Calculated properties

compound  symmetry  case  method  remark  result
α-cristobalite SiO2(101) surface with 4.9 single silanol groups per nm²  -  band of the Hf-N stretch of N bonded to two C, Hf and Zn (mixed with the skeletal bend at N bonded to two C, Hf and Zn; skeletal bend at Zn bonded to N and three O; one mode per cell) at the reacting site after the step Zn-O-H* + Hf(NMe2)4 → Zn-O-Hf(NMe2)3* + HNMe2 (earlier: ZnMe2 binds at O-H and loses Me as CH4, then H2O replaces the grafted group's Me with OH, releasing CH4), 1.6 nm² cell  r2SCAN+rVV10  not checked against measurements; the product may have lower forms  IR intensity per cell with the field normal to the surface 0.0 km/mol
the aqueous cleavage of the In-O bond of In(OH)2(H2O)-OIn(OH)2(H2O) (a cluster model of In2O3) by OH⁻  -  3 further explicit waters, etchant at 1 mol/L, hydrolysis  LC-ωPBE-D3(BJ)/SMD//B3LYP-D4  this method missed its lab check; the metal has fewer neighbors than in many solids, so may react far more easily than its film; the metal may hold too few waters; ωB97M-V's barriers on metals are below measured ones; forms with a further bridge, which can be much lower, were left out  Δ‡G at 25 °C (greatest increase from the reactants or any preceding local minimum) 26.0 kJ mol⁻¹; log10 of the per-bond transition state theory rate in s⁻¹ at 25 °C in 1 M etchant 8.2
amorphous oxide with a metal composition of In:Ga:Zn = 1:2:1  -  O atom (bonded to 2 Ga and 1 Zn; 2.79 Å from the defect) at interstitial H (charge +1; as a hydroxyl; nearest metals Zn at 2.4 Å, Ga at 2.5 Å, In at 2.7 Å, Zn at 2.8 Å and Zn at 2.9 Å)  r2SCAN  not checked against measurements; a learned potential made the glass; without the cell's charged background, about 0.2 eV higher per unit of positive charge; with the core hole its sign may differ  O 1s binding energy shift without final-state effects, relative to the O average in the defect-free film 0.13 eV; initial-state contribution to the O 1s binding energy shift, referenced to the same atom with no defect present 0.05 eV
rutile titanium dioxide  #136  substitutional osmium impurity at the titanium site, charge -1, spin 1/2, about C2h symmetry, nucleus: O with 3 Ti at 1.92 to 2.03 Å, 4.09 Å from the atom with the most spin, mean of 4 alike  PBEsol on HSE06 geometries  the sign means little, as η is near 1  eQV_zz/h at the ¹⁷O nucleus 1.02 MHz
a-HfSiO4  -  reaction Si-O + HCl → Si-Cl + H-O of one molecule with one Si-O bond, at one 1.65 Å bond picked as typical, with the attacked Si bonded to 4 O, and the leaving O to 1 Si and 2 Hf at angles of 125° and 137° to the bond  rev-vdW-DF2 on r2SCAN+rVV10 geometries  barely checked against measurements; a learned potential made the glass; probably about 0.2 eV too low, to judge by coupled cluster on molecules; the search is unsure in glasses with a metal; the highest of 2 saddles; leaves out any barrier to the bond's final parting  E(TS) − E(free molecule) − E(empty glass) 2.71 eV; barrier height from the molecule's lowest-energy configuration adjacent to the bond 1.55 eV
single cobalt atom on the (0001) face of zinc  -  -  RPBE  the same calculation in r2SCAN+rVV10 missed its lab check on metal adatoms; the adatom is metastable, as it's lower once it enters or rearranges the surface; functionals disagree on its spin  E_ads (vs. isolated atom, negative = bound) -2.038 eV
SrHfO3 (perovskite, 8 f.u.) with 1 La-for-Sr and 1 Li-for-Sr substitutions  -  lowest arrangement found, stress-free, space group Pm, pseudocubic axes a ≤ b ≤ c  PBEsol on r2SCAN+rVV10 geometries  this method missed its lab check  optical dielectric constant ε_opt (E ∥ a) 4.48; bb component of the electronic dielectric tensor 4.45; ε_∞ (E ∥ c) 4.45
monoclinic hafnium oxide  #14  fluorine–niobium complex (F(O)–Nb(Hf)), charge 0, spin 1, on the O site with 3 Hf at a mean 2.08 Å, about C1 symmetry, nucleus: O with 3 Hf at 2.13 to 2.21 Å and 1 Nb at 2.20 Å, 2.2 Å from the atom with the most spin  HSE06  -  ¹⁷O A-tensor eigenvalue of smallest magnitude 1.50 MHz; ¹⁷O principal hyperfine coupling constant (middle by magnitude) -2.33 MHz; oxygen-17 hyperfine interaction tensor eigenvalue farthest from zero 4.65 MHz; A_iso^core(¹⁷O) 1.40 MHz
Ru(EtCp)2 adsorbed on fluorinated bixbyite In2O3(111), with 3.4 bridging F per nm²  -  coverage 0.56 per nm², intact  HSE06-D3//r2SCAN+rVV10  not checked against measurements  adsorption energy, defined as E(adsorbate/surface) − E(surface) − E(free adsorbate) -1.43 eV
ruthenium monosilicide  #221  substitutional niobium impurity at the ruthenium site, rich limits set by the pure elements or spontaneous vacancies, ignoring other compounds  PBEsol on r2SCAN geometries  not checked against measurements; may not be converged with the cell's size  defect formation energy of dissolved Nb, Ru-rich chemical potentials, bulk Nb reference 0.85 eV; defect formation energy of dissolved Nb, Si-rich chemical potentials, bulk Nb reference -0.07 eV
gaseous GeCl3(dmp)  -  name: trichloro(3-dimethylaminopropyl)germane  binary-encounter-Bethe (BEB) theory on G0W0 levels//ωB97X-D3(BJ)  not checked against measurements  Maxwellian electron-impact ionization rate coefficient at T_e = 2 eV 6.2e-16 m³/s; Maxwellian electron-impact ionization rate coefficient at T_e = 3 eV 5.6e-15 m³/s; Maxwellian electron-impact ionization rate coefficient at T_e = 5 eV 3.9e-14 m³/s; Maxwellian electron-impact ionization rate coefficient at T_e = 10 eV 2.1e-13 m³/s
Pca2_1 Hf0.5Zr0.5O2 (011) slab in vacuum (8 cation layers)  -  polar axis c, Hf and Zr in alternate planes, with 2 × (OH⁻ added on the positive face and H⁺ added on the negative face) per 37 Å² cell  HSE06 on r2SCAN+rVV10 geometries  not checked against measurements; the bare film is only metastable; it may have no barrier to the lower form; sensitive to the arrangement of H; only metastable  change in ionization potential relative to the bare film (from the bulk VBM, averaged over both surfaces) -0.65 eV
amorphous oxide with a metal composition of In:Ga:Zn = 2:1:3  -  O atom (bonded to 1 In, 1 Ga and 2 Zn; 3.23 Å from the defect) at interstitial H (charge -1; as a hydroxyl; nearest metals Zn at 2.4 Å, Ga at 2.5 Å, Ga at 2.5 Å, Ga at 2.6 Å and Zn at 3.3 Å)  LAK on r2SCAN geometries  such values missed their lab check; a learned potential made the glass; metals trap two of the electrons, and in HSE06 such forms are almost never as stable as charge +1; includes a lasting rearrangement of the glass  ¹⁷O quadrupole coupling C_Q (eQV_zz/h) -3.56 MHz
bare MgO(100)  -  ordered monolayer of the thiol C4H10S (R-SH → RS* + H*, R = butyl, H* on a surface anion), 4.55 molecules per nm², 2 per cell  rev-vdW-DF2  not checked against measurements; protons moved, so the layer isn't quite the equation's product  reaction energy per molecule relative to the uncoated surface and gas-phase molecules (negative = favorable) -0.81 eV; grafting energy per unit area from the vapour onto the ungrafted surface (negative = favourable) -3.7 eV/nm²
CuCl(110)  -  ligand transfer Cl* + Ga(CH3)3 → CH3* + GaCl(CH3)2, which hands CH3 to a top Cu atom (originally bonded to 3 Cl), 1.60 nm² cell  ωB97M-V//r2SCAN+rVV10  r2SCAN+rVV10 missed its lab check on barriers; a higher saddle may lie on the way; a lower path may exist; other bonds change too; the whole slab distorted, so it may not be the real surface  E(TS) − E(adsorbed state) 1.30 eV; ΔE_TS (relative to the separated reactants) 0.69 eV; reverse barrier from the adsorbed products 0.73 eV
clean Al(111)  -  ordered monolayer of the amine C18H39N (R-NH2 → RNH2*, R = octadecyl), 4.84 molecules per nm², 1 per cell  r2SCAN+rVV10 on rev-vdW-DF2 geometries  not checked against measurements  Φ_bare 4.21 eV